First-principles data

Ge2SbPO in Cm, -1.5% isotropic strain within the (100) plane
functional: DFT (PBEsol)
E(ε) − E(0): 3.891 meV/atom
mean in-plane stress (negative in compression): -1.916 GPa

MgRu6As2P2 in Amm2, +1% isotropic strain within the (001) plane
functional: PET-MAD-S 1.6 (machine-learned potential)
cell volume per atom: 14.4 A^3/atom

Cu-Ga-Sn compound Cu3Ga3Sn2 in P4mm
functional: RPBE
DOS within ~0.2 eV of EF: 0.376 states/eV per atom

In3PAsSb in Imm2
functional: PET-MAD-S 1.6+D3(BJ) (machine-learned potential)
heat of formation: -0.28 eV atom⁻¹

ordered Ta0.5Nb0.5N in P-6m2
functional: DFT (PBEsol)
bulk modulus K: 351 GPa

Ga2AlPAs2 in C2
functional: MACE-MPA-0 (machine-learned potential)
bulk modulus K: 78 GPa

La3FeAl2O9 (lanthanum iron aluminum oxide) in P4/mmm, -3% [001] uniaxial strain
functional: DFT (PBE)
remark: doubtful: the k-mesh, or the interpolation on it, may be too coarse
net spin moment: 0.15 Bohr magnetons per atom

LiBiF4 (lithium bismuth fluoride) in R-3m
functional: HSE06@PBE
computed band gap: 5.83 eV

HfWO5 (hafnium tungsten oxide) in Pmn21, +2% isotropic strain within the (100) plane
functional: r2SCAN meta-GGA
electron band mass: 0.86 m₀

ordered GaTe0.5Se0.5 in R3m, +2.25% [1-100] uniaxial strain
functional: revPBE+D3
E(ε) − E(0): 2.640 meV/atom
axial stress under uniaxial loading (tensile positive): 1.458 GPa

SrCaAsI in Pmm2, +1% biaxial strain in the (001) plane
functional: DFT (PBEsol)
hole effective mass mh* harmonically averaged over directions: 0.828 m₀
E(ε) − E(0): 0.348 meV/atom
mean in-plane stress (negative in compression): 0.133 GPa

Ba2ZrSnO6 in P4/mmm
functional: DFT (PBEsol)
heat of formation: -2.87 eV atom⁻¹